With r2SCAN+D3(BJ), we obtain for Sn3S4Te2 (space group P3m1) ((0001) in-plane biaxial strain of +2%) a density of states within about 0.2 eV of the Fermi level of 0.173 states/eV per atom, an energy relative to the unstrained cell of 6.637 meV/atom and a mean in-plane stress, positive in tension of 2.057 GPa.
With r²SCAN, we obtain for A15 Cr3Ge (uniaxial [111] strain of -1%) a density of states within about 0.2 eV of the Fermi level of 0.713 states/eV per atom, an energy relative to the unstrained cell of 1.308 meV/atom and a uniaxial stress, positive in tension of -3.515 GPa.
Calculations on Au5Zn (space group P-62m) with r²SCAN yield a density of states within about 0.2 eV of the Fermi level of 0.266 states/eV per atom.
Calculations on NbRh2 (space group Fd-3m) with PBEsol yield a density of states within about 0.2 eV of the Fermi level of 1.438 states/eV per atom, a shear modulus (Hill average) of 113.8 GPa, a Young's modulus (Hill average) of 298.1 GPa, an elastic constant C11 of 374.6 GPa, an elastic constant C12 of 205.4 GPa and an elastic constant C44 of 138.7 GPa.
Calculations on Zr2B3 (space group Cmcm) (uniaxial [001] strain of +2%) with vdW-DF2 yield a density of states within about 0.2 eV of the Fermi level of 0.385 states/eV per atom.
Calculations on Pt4Cu3 (space group R3) (-1.5% strain along the [1-100] axis, no transverse cell relaxation) with PBEsol yield a density of states within about 0.2 eV of the Fermi level of 0.798 states/eV per atom, an energy relative to the unstrained cell of 4.458 meV/atom and a uniaxial stress, positive in tension of -5.650 GPa.
Calculations on LiMgPtAs (space group F-43m) with LDA (VWN) yield a density of states within about 0.2 eV of the Fermi level of 0.153 states/eV per atom and a mean Fermi velocity of 6.272 10⁵ m/s.
Calculations on Ti4TaAl5 (space group P4/mmm) ((001) in-plane biaxial strain of +1.6%) with r²SCAN yield a density of states within about 0.2 eV of the Fermi level of 0.747 states/eV per atom, an energy relative to the unstrained cell of 5.279 meV/atom and a mean in-plane stress, positive in tension of 3.443 GPa.
Calculations on SrNiPdSi (space group R3m) with r²SCAN yield a density of states within about 0.2 eV of the Fermi level of 0.528 states/eV per atom and a mean Fermi velocity of 6.069 10⁵ m/s.
Calculations on MoCo4Al5 (space group P4/mmm) with AM05 yield a density of states within about 0.2 eV of the Fermi level of 0.656 states/eV per atom.
With vdW-DF2, we obtain for Mg (space group Im-3m) a density of states within about 0.2 eV of the Fermi level of 0.417 states/eV per atom, a mean Fermi velocity of 11.75 10⁵ m/s, an elastic constant C11 of 26.67 GPa, an elastic constant C12 of 33.63 GPa and an elastic constant C44 of 30.14 GPa.
With LDA, we obtain for TaWMo4CuIr (space group Pmm2) (remark: doubtful: the average over energy may be far from the value at the Fermi level itself, and can even change the other way) a density of states within about 0.2 eV of the Fermi level of 1.135 states/eV per atom.
Calculations on ordered Sc3Zr0.5Ti0.5O (space group Cm) (in the Sc6HfZrO2 lattice) with PBEsol yield a density of states within about 0.2 eV of the Fermi level of 1.183 states/eV per atom, a shear modulus (Hill average) of 48.06 GPa, a Young's modulus (Hill average) of 121.1 GPa, a Poisson's ratio (Hill average) of 0.260, a longitudinal speed of sound in a polycrystal of 6.091 km/s and a transverse speed of sound in a polycrystal of 3.471 km/s.
Calculations on GdGa2 (space group P6/mmm) (uniaxial [1-100] strain of +1%) with PBEsol yield a density of states within about 0.2 eV of the Fermi level of 0.495 states/eV per atom, a mean Fermi velocity of 5.058 10⁵ m/s, a spin polarisation near the Fermi level of -20.51 %, a largest spin moment on one atom of 6.845 μB, an energy relative to the unstrained cell of 0.993 meV/atom and a uniaxial stress, positive in tension of 1.529 GPa.
With LDA, we obtain for In2Cu (space group P-3m1) a density of states within about 0.2 eV of the Fermi level of 0.360 states/eV per atom.
Calculations on MoN (space group Pnma) (-2.4% uniaxial strain along [001], other dimensions held) with MGGAC yield a density of states within about 0.2 eV of the Fermi level of 0.366 states/eV per atom.
With v2-sregTM, we obtain for CoNi4Ag3 (space group P4mm) a density of states within about 0.2 eV of the Fermi level of 0.871 states/eV per atom, a spin polarisation near the Fermi level of -62.97 % and a largest spin moment on one atom of 1.902 μB.
Calculations on HfZr3Pb2As2 (space group P3m1) (on the lattice of HfZr3Sb2As2) with optB86b-vdW yield a density of states within about 0.2 eV of the Fermi level of 0.789 states/eV per atom.
With SCAN, we obtain for FeRh2Ga3 (space group P4/mmm) (in the FeRh2Al3 lattice) a density of states within about 0.2 eV of the Fermi level of 0.262 states/eV per atom.
Calculations on WGeO4 (space group P4/mmm) (at 3 GPa) with LDA yield a density of states within about 0.2 eV of the Fermi level of 0.524 states/eV per atom.
With r²SCAN, we obtain for MnBr2Cl (space group Ama2) a density of states within about 0.2 eV of the Fermi level of 0.636 states/eV per atom, a spin polarisation near the Fermi level of 100 % and a largest spin moment on one atom of 3.890 μB.
With WC, we obtain for PdCu2Si (space group I4/mmm) a density of states within about 0.2 eV of the Fermi level of 0.305 states/eV per atom and a mean Fermi velocity of 7.988 10⁵ m/s.
Calculations on UAuCu4 (space group F-43m) (uniaxial [001] strain of +1.6%) with HSE06 (remark: not the ground state) yield a density of states within about 0.2 eV of the Fermi level of 0.509 states/eV per atom, a spin polarisation near the Fermi level of 9.37 % and a largest spin moment on one atom of 1.926 μB.
Calculations on In2Al2P3Sb (space group R3m) (-1% biaxial strain in the (11-20) plane) with LDA yield a density of states within about 0.2 eV of the Fermi level of 0.072 states/eV per atom.